C6 Si5 Sn1 in P3m1 by GFN1-xTB (tight binding) => electron effective mass m* 0.84 m₀
S2 Sn1, sheet by PW91 => electron effective mass m* 0.39 m₀
C5 Pb1 Si4 in R3m by LDA => electron effective mass m* 0.37 m₀
Sb1 Sc1 Se2 Te1 in R3m by LDA => electron effective mass m* 0.51 m₀
CsTlCl3 in Fm-3m, +2% uniaxial strain along [111], other dimensions held by r2SCAN => electron effective mass m* 0.31 m₀
X1-Lu2SiO5, (001) in-plane biaxial strain of -1.5% by PBE => electron effective mass m* 0.50 m₀
I4 Pb1 Sn1 in R-3m by r²SCAN+rVV10 => electron effective mass m* 0.36 m₀
cubic CsPbBr3 in Pm-3m, -1.5% uniaxial strain along [110] by LAK (remark: doubtful: the result may have an error that comes from the set-up or the analysis) => electron effective mass m* 0.26 m₀
β-NaHSO4 by r2SCAN => electron effective mass m* 0.55 m₀
Ge1 O3 Zr1 in Pnma by PBE => electron effective mass m* 1.30 m₀
YSc2N3 in Immm by mBJ (remark: doubtful) => electron effective mass m* 0.33 m₀
Ruddlesden-Popper Ba3Zr2S7 in I4/mmm by r2SCAN => electron effective mass m* 0.27 m₀
Al3 Ga2 N6 Y1 in P3m1, (11-20) in-plane biaxial strain of +2% by PBE => electron effective mass m* 0.22 m₀
antifluorite Rb2S in Fm-3m by LDA => electron effective mass m* 0.32 m₀
Al3 La2 Lu1 O9 in Cmmm, at 3 GPa by LAK => electron effective mass m* 0.52 m₀
O5 Ta1 V1 in Pm, at 4.5 GPa by PBE (remark: doubtful) => electron effective mass m* 1.36 m₀
ordered Cd0.5Zn0.5S in P3m1, (11-20)-plane biaxial strain: +4.5%, cell clamped out of plane by PBEsol+D3 => electron effective mass m* 0.12 m₀
Ca2 O6 Pb1 Zr1 in P4/mmm by PBEsol => electron effective mass m* 0.31 m₀
Cl4 Zr1 in P2/c by GLLB-SC => electron effective mass m* 2.96 m₀
Al1 B4 N5 in R3m, (10-10) in-plane biaxial strain of -2% by PBEsol => electron effective mass m* 0.47 m₀
ordered Zr0.5Ti0.5O2 in I-4m2, (001) in-plane biaxial strain of +2% by LDA => electron effective mass m* 0.67 m₀
CuAu-ordered Ga2PAs in P-4m2 by revTPSS (remark: doubtful) => electron effective mass m* 0.09 m₀
S1 Se3 Sn1 Zr1 in P3m1, (0001) in-plane biaxial strain of +1.2% by r²SCAN+rVV10 => electron effective mass m* 0.44 m₀
bütschliite K2CaC2O6, (0001) in-plane biaxial strain of -1.5% by PBE+D4 => electron effective mass m* 0.88 m₀